Simulation summary

F-terminated Si(001)-(2×1), reaction H2(g) + F* → H* + HF(g) (exchange with a surface group; the two bonds swap partners) at a surface Si atom, 2.36 nm² slab cell | r2SCAN+rVV10 | transition-state interatomic distance of the H–Si bond made in the reaction: 1.69 angstrom | transition-state interatomic distance of the H–F bond made in the reaction: 1.25 angstrom | TS bond length of the H–H bond that is cleaved: 0.96 angstrom | transition-state interatomic distance of the Si–F bond broken in the reaction: 1.99 angstrom | lower bound on the imaginary frequency of the transition state: 1060 cm-1